DFT results

r2SCAN+rVV10 with HSE06 band edges predicts that PdS2 on PtTeS (remark: this method failed a lab check: barrier for holes) has a VBM of PtTeS relative to PdS<sub>2</sub> of -0.062 eV.